First-principles data

Compound; System; Theory; Remark; Isotropic C-13 hyperfine coupling of the atom with the most spin (charge state +1) [MHz]
C vacancy with 3 N in place of 3 Si beside it near the interface of SiO2 on the polar faces of 4H-SiC; d = 3.8 Å into 4H-SiC, interface 1: SiO2/Si-face 4H-SiC(0001); hybrid DFT (HSE06); "one site in one model; a broken-symmetry spin state; this method missed its lab check"; 229.2